* tetragonal Mn3Ge (No. 139), (001) surface, top layer MnGe, then 2 Mn and, on the other side, top layer 2 Mn, then MnGe: r2SCAN mean surface energy 1.64 J/m², mean tensile surface stress averaged over directions -0.2 N/m
* β-gallium sesquioxide, Ir at the Ga position, lattice site 4i, frac. coords [0.34, 0, 0.19]: r2SCAN with HSE06 band edges emission width at 300 K (hole capture at charge 0) 0.59 eV
* pyrite-type OsS2 (Pa-3), (110) surface, ending in S over Os2S2, from the bulk band edges: HSE06 ionization energy 5.8 eV
* lanthanum aluminium oxide (No. 63), H interstitial, under the most favorable growth conditions for the defect: r2SCAN with HSE06 band edges formation energy with Fermi level in mid gap 0.95 eV